First-principles data

1. KClF$_2$ (space group R-3m, No. 166): GAM mean electronic relative permittivity 2.060, long-wavelength refractive index (mean over directions) 1.435, birefringence (extraordinary less ordinary index) 0.266
2. ferroelectric LiTaO3 (space group R3c), +1.6% biaxial strain in the (10-10) plane, other dimensions held: r2SCAN+D3(BJ) mean electronic relative permittivity 4.568, long-wavelength refractive index (mean over directions) 2.137; vs lab value: unstrained LiTaO3 (R3c): electronic permittivity = 4.497 (single crystal, in the basal plane, 300 K, polarized infrared reflectivity), refractive index = 2.18 (at 633 nm, zero field)